Simulation summary

## Rb₂ZrBrCl₅ in I4mm, No. 107
HSE06 results
mixing energy relative to Rb₂ZrBr₆ and Rb₂ZrCl₆ in the Fm3̄m structure: 1.570 meV atom⁻¹